Simulation summary

regular C-C bond with added 2 H near the interface of SiO2 on the polar faces of 4H-SiC (model 4), 4H-SiC(0001) Si-face/SiO2, interface no. 1, 1.1 Å on the semiconductor side by r²SCAN (remark: one site in one model; a metastable level in HSE06; the same calculation in HSE06 missed its lab check) → trap energy ET − EV for the -1/-2 transition, with EV of 4H-SiC 2.22 eV